Task: estimate the DFT-PBEsol result for orthorhombic O6PbSrTi2 (#25).
Answer: Voigt-Reuss-Hill Poisson ratio ν_VRH 0.255

Q: What does DFT (LDA) give for trigonal O4Sn2Ti (#164) (remark: doubtful)?
A: The CBM effective mass is 1.17 m₀.

Task: estimate the DFT-PBEsol result for orthorhombic BiCsLi4RbSb (#25).
Answer: average volume per atom 30.7 Å^3/atom

Task: estimate the DFT (r2SCAN) result for tetragonal AlIr2Mg (#123).
Answer: minimum optical phonon frequency ω_min at the Γ point (imaginary modes negative) 119.0 cm⁻¹

Task: estimate the PET-OMat-S (machine-learned potential) result for tetragonal Ag2CuSbTe4 (#121).
Answer: elastic constant C11 52.08 GPa, elastic constant C12 37.21 GPa, elastic constant C13 39.97 GPa, elastic constant C33 49.49 GPa and elastic constant C44 12.48 GPa

Q: What does AM05 give for fluorite CaF2 (remark: doubtful: it includes the strain energy of another functional's geometry)?
A: The ΔHf is -3.88 eV per atom.
As measured, it has a formation enthalpy of -1215 kJ/mol (fluorite, 298 K).

Q: What does B1WC give for orthorhombic AgAl3Sc2Se8 (#44)?
A: The average volume per atom is 22.6 Å^3/atom.

Task: estimate the HSE03 result for A15 PtTi3.
Answer: calculated energy band gap 0.00 eV
As measured, PtTi3 (Pm-3n) has a band gap of 0 eV (A15, a metal, no gap).